Simulation summary

rMS-RPBEl gives Sc4AsSeS2 (Cmmm, orthorhombic) (remark: doubtful: it includes the strain energy of another functional's geometry) a ΔE_mix vs. Cmmm Sc4AsSe3 and Cmmm Sc4AsS3 of 8.787 meV per atom.